Computed values

[r2SCAN] SrThN2 (R-3m, no. 166): field gradient Vzz (Sr) = -4.82 ×10²¹ V/m², field gradient's asymmetry (Sr) = 0.00, quadrupole coupling size (Sr) = 35.6 MHz, highest NQR line (Sr) = 5.93 MHz, field gradient Vzz (Th) = 35.1 ×10²¹ V/m², field gradient's asymmetry (Th) = 0.00
[r2SCAN] Hf2TiIn (P4/mmm, no. 123): interband ε2 (0.5 eV) = 45, interband ε2 (0.75 eV) = 35, interband ε2 (1 eV) = 30, interband ε2 (1.25 eV) = 30, interband ε2 (1.5 eV) = 26, interband ε2 (2 eV) = 19
[r2SCAN] Gd3CuO6 (P-1, no. 2): electron density of states mass = 3.1 m_e, effective density of conduction states at 300 K = 1.4e+20 per cm³, distance to the next conduction band of its spin = 0.23 eV, hole mass = 2.2 m_e, hole density of states mass = 4.2 m_e, effective density of valence states at 300 K = 2.2e+20 per cm³
[r2SCAN] Sr2Ga7Sn (P-4m2, no. 115), 119Sn Mössbauer parameters: isomer shift against CaSnO3 or SnO2 (Sn) = 2.19 mm/s, quadrupole splitting (Sn) = 1.05 mm/s, field gradient Vzz (Sn) = -12.7 ×10²¹ V/m², field gradient's asymmetry (Sn) = 0.00
[r2SCAN] CsInGe (P4/nmm, no. 129): mean Bader basin volume (Cs) = 41.0 Å³, mean Bader basin volume (In) = 25.1 Å³, mean Bader basin volume (Ge) = 34.7 Å³
[r²SCAN+rVV10] Ba2Al2S5 (C2/c): energy above hull = 0.0 meV/atom, cohesive energy = 4.95 eV/atom, density = 3.53 g/cm³
[r²SCAN+rVV10] Ce2UP3 (P-3m1, no. 164): sizes of spin moments (with spin-orbit coupling, Ce) = 0.81 μB, sizes of spin moments (with spin-orbit coupling, U) = 2.03 μB, net spin moment (with spin-orbit coupling) = 0.63 μB per formula unit
[r2SCAN] ScZrGe2 (P2/c, no. 13): formation energy = -0.88 eV/atom
[r2SCAN] Li3BiO4 (P42/mnm, no. 136): electron mass (in the ab plane) = 0.64 m_e, electron mass (along c) = 0.52 m_e
[r2SCAN] Fe2Pd8Au (C2/m, no. 12): states at the Fermi level per eV per atom of its element (Fe 3d) = 0.79, states at the Fermi level per eV per atom of its element (Pd 4d) = 0.46, states at the Fermi level per eV per atom of its element (Au 5d) = 0.20
[r2SCAN] Rh2Pt8Sn (C2/m, no. 12): states at Fermi level with spin-orbit coupling = 1.12 per eV per atom
[r²SCAN shifted to the HSE06 gap] monoclinic LaTaO4 (P21/c): onset of direct absorption at 1 per μm = 5.22 eV, computed onset above band gap = 0.16 eV, onset of direct absorption at 10 per μm = 5.51 eV, direct absorption at 589 nm = 0.00 per μm, efficiency of an ideal solar cell 0.5 μm thick by direct absorption = 0.0 %
[r2SCAN] Na3Eu2(BO3)3 (Amm2, no. 38): electron density of states mass = 18 m_e, effective density of conduction states at 300 K = 1.9e+21 per cm³, distance to the next conduction band of its spin = 0.00 eV, hole mass = 13 m_e, hole density of states mass = 13 m_e, effective density of valence states at 300 K = 1.1e+21 per cm³
[r2SCAN] cesium tetrafluoroborate (Pnma, no. 62): gap slope with pressure = 245 meV/GPa, computed gap slope with log volume = -3.97 eV, computed least direct gap slope with log volume = -4.40 eV, hydrostatic bulk modulus = 16.2 GPa
[r2SCAN] NaLu(CO3)2 (C2/c, no. 15): electrons per atom (filled shells, O 2p) = 4.8, band centre from the valence band top (filled shells, O 2p) = -3.11 eV
[r²SCAN+U+rVV10] MnFeCl5 (C2/c, no. 15): formation energy = -1.23 eV/atom